crystal; symmetry; case; method; result
SnGeSi2O8; P1; -0.75% uniaxial strain along [001]; r2SCAN meta-GGA; maximum distance from O to its first-shell neighbors 1.955 angstrom
orthorhombic tridymite (silica); C2221, #20; -0.8% uniaxial deformation along [100]; GGA-PBE; "maximum distance from O to its first-shell neighbors 1.626 angstrom; mean strain normal to the load axis -0.089 %"
aluminum tantalate; C2/m, #12; (001)-plane biaxial strain: -3.6%; GGA-PBEsol; "maximum distance from O to its first-shell neighbors 2.148 angstrom; out-of-plane strain normal to (001) 2.400 %"
BiFeTa2O8; Cm, #8; -1% uniaxial deformation along [010]; GGA-PBEsol; "maximum distance from O to its first-shell neighbors 2.446 angstrom; mean strain normal to the load axis 0.290 %"
Ca2CuO3; Immm; -; r2SCAN meta-GGA; maximum distance from O to its first-shell neighbors 1.943 angstrom
GaAlO3; Cm, #8; (001)-plane biaxial strain: +1%; GGA-PBEsol; "maximum distance from O to its first-shell neighbors 2.096 angstrom; out-of-plane strain normal to (001) -0.572 %"
Sc2GeSiO7; Cm, #8; P = 4 GPa; GGA-PBE; "maximum distance from O to its first-shell neighbors 1.761 angstrom; volume change -2.743 %"
VTiNbO6; Cm, #8; (001)-plane biaxial strain: +1.5%; GGA-PBE; "maximum distance from O to its first-shell neighbors 2.190 angstrom; out-of-plane strain normal to (001) -1.784 %"